Computed values

Task: estimate the HSE06 without spin-orbit coupling, averaged at 300 K, over all directions result for Be15 In2 Mg7 Te24 (space group P1) (carriers: both).
Answer: direction-averaged hole mass m_h* from HSE06 without SOC 0.72 m_0